Computed values

Calculations on CH3C(CH2)CH3* on Ru(10-15) with rev-vdW-DF2 yield a zero-point energy change on adsorption of -0.02 eV, a net Bader charge on the adsorbate of -0.22 e, a work function change on adsorption (one adsorbate per 1.35 nm²) of -0.44 eV and a highest harmonic wavenumber of the adsorbate of 3054 cm-1.
With rev-vdW-DF2, we obtain for Al(C2H5)2I adsorbate on the aluminum-terminated (001) face of θ-CuAl2 a zero-point energy change on adsorption of 0 eV, a net Bader charge on the adsorbate of -0.40 e, a work function change on adsorption (one adsorbate per 1.46 nm²) of 0.11 eV and a highest harmonic wavenumber of the adsorbate of 2989 cm-1.
Calculations on H2 on Si-terminated HfSi(210) (b < c < a setting) with rev-vdW-DF2 yield a zero-point energy change on adsorption of 0.12 eV, a net Bader charge on the adsorbate of -0.07 e, a work function change on adsorption (one adsorbate per 1.07 nm²) of -0.13 eV and a highest harmonic wavenumber of the adsorbate of 3591 cm-1.
With rev-vdW-DF2, we obtain for Mo(N(CH3)2)4 adsorbed on Mo(321) (remark: some starts fell apart, so it may be short-lived) a zero-point energy change on adsorption of 0.02 eV, a net Bader charge on the adsorbate of -0.88 e, a work function change on adsorption (one adsorbate per 1.67 nm²) of -1.08 eV and a highest harmonic wavenumber of the adsorbate of 3084 cm-1.
Calculations on HN(CH3)2* on W(110) with rev-vdW-DF2 yield a zero-point energy change on adsorption of 0.06 eV, a net Bader charge on the adsorbate of 0.02 e, a work function change on adsorption (one adsorbate per 1.14 nm²) of -0.92 eV and a highest harmonic wavenumber of the adsorbate of 3277 cm-1.
Calculations on SiBr3CH3 on a C54 TiSi2(131) surface terminated by both Si and Ti atoms (indexed with a < b < c) with rev-vdW-DF2 yield a zero-point energy change on adsorption of 0 eV, a net Bader charge on the adsorbate of -0.11 e, a work function change on adsorption (one adsorbate per 1.11 nm²) of -0.59 eV and a highest harmonic wavenumber of the adsorbate of 3033 cm-1.
Calculations on CH3N(CH3)CH2CHNCH3 on Ni/Si-terminated NiSi(111) with rev-vdW-DF2 yield a zero-point energy change on adsorption of 0.09 eV, a net Bader charge on the adsorbate of -1.28 e, a work function change on adsorption (one adsorbate per 1.16 nm²) of -1.30 eV and a highest harmonic wavenumber of the adsorbate of 3049 cm-1.
With rev-vdW-DF2, we obtain for PF3 adsorbed on Si-terminated tetragonal MoSi2(112) a zero-point energy change on adsorption of 0.05 eV, a net Bader charge on the adsorbate of -0.28 e, a work function change on adsorption (one adsorbate per 1.24 nm²) of 0.20 eV and a highest harmonic wavenumber of the adsorbate of 802 cm-1.
With rev-vdW-DF2, we obtain for AlH2F adsorbed on Al/Rh-terminated RhAl(110) a zero-point energy change on adsorption of 0.01 eV, a net Bader charge on the adsorbate of 0.68 e, a work function change on adsorption (one adsorbate per 1.01 nm²) of 0.26 eV and a highest harmonic wavenumber of the adsorbate of 1754 cm-1.
Calculations on SiH2I2 on Si-terminated NbSi2(10-12) with rev-vdW-DF2 (remark: an adsorbate has partly split; some starts fell apart, so it may be short-lived) yield a zero-point energy change on adsorption of -0.01 eV, a net Bader charge on the adsorbate of -0.54 e, a work function change on adsorption (one adsorbate per 1.53 nm²) of -0.35 eV and a highest harmonic wavenumber of the adsorbate of 2155 cm-1.
Calculations on Ti(C6H6)2 adsorbed on Al-terminated Al3Ti(110) with rev-vdW-DF2 yield a zero-point energy change on adsorption of 0.04 eV, a net Bader charge on the adsorbate of 0.10 e, a work function change on adsorption (one adsorbate per 1.87 nm²) of -0.69 eV and a highest harmonic wavenumber of the adsorbate of 3127 cm-1.
Calculations on an I2 adsorbate on γ-phase TiAl(110) with Al termination with rev-vdW-DF2 yield a zero-point energy change on adsorption of 0.01 eV, a net Bader charge on the adsorbate of -0.84 e, a work function change on adsorption (one adsorbate per 1.37 nm²) of 1.29 eV and a highest harmonic wavenumber of the adsorbate of 121 cm-1.
With rev-vdW-DF2, we obtain for AlH2(N(CH3)2) adsorbate on the Al-terminated (110) surface of Al3Ta a zero-point energy change on adsorption of 0.06 eV, a net Bader charge on the adsorbate of -0.81 e, a work function change on adsorption (one adsorbate per 1.4 nm²) of -0.12 eV and a highest harmonic wavenumber of the adsorbate of 3009 cm-1.
Calculations on CoCl2 on Co/Si-terminated CoSi2(110) with rev-vdW-DF2 yield a zero-point energy change on adsorption of 0.05 eV, a net Bader charge on the adsorbate of -0.83 e, a work function change on adsorption (one adsorbate per 1.21 nm²) of 0.28 eV and a highest harmonic wavenumber of the adsorbate of 390 cm-1.
Calculations on Rh(CH2CHCH2)(CO)2* on Rh(211) with rev-vdW-DF2 yield a zero-point energy change on adsorption of -0.06 eV, a net Bader charge on the adsorbate of -0.36 e, a work function change on adsorption (one adsorbate per 1.07 nm²) of -0.06 eV and a highest harmonic wavenumber of the adsorbate of 3072 cm-1.
With rev-vdW-DF2, we obtain for iPr-dad adsorbed on Co/Si-terminated CoSi(100) (iPr-dad: 1,4-diisopropyl-1,4-diazabutadiene) a zero-point energy change on adsorption of 0.02 eV, a net Bader charge on the adsorbate of -1.46 e, a work function change on adsorption (one adsorbate per 1.56 nm²) of -0.88 eV and a highest harmonic wavenumber of the adsorbate of 3023 cm-1.